Computed values

crystal, case, functional, remark, result
α-cristobalite SiO2(101) surface with 4.9 single silanol groups per nm², "band of the Si-O stretch of OH bonded to Si (mixed with the bend of OH bonded to Si; motion of the slab's own bonds; 5 modes per cell) at the reacting site before the step O-SiMe3* + Sn(NMe2)4 → O-Sn(NMe2)3* + SiMe3(NMe2) (earlier: SiMe3(NMe2) binds at O-H and loses NMe2 as HNMe2), 1.6 nm² cell", PBEsol, "not checked against measurements; rough, from few k-points", "infrared intensity (per cell, summed over both in-plane directions) 500 km/mol"
otherwise H-covered Si(001)-2×1, "band of the antisymmetric deformation of CH3 bonded to Ge (2 modes per cell) at the reacting site after the step SiH3CH3(g) → SiH3* + CH3* (at neighbouring atoms of two dimers in one row (bare Ge and bare Ge)), 2.4 nm² cell", r²SCAN+rVV10, not checked against measurements; the product may have lower forms, "infrared intensity (per cell, field normal to the surface) 1.7 km/mol"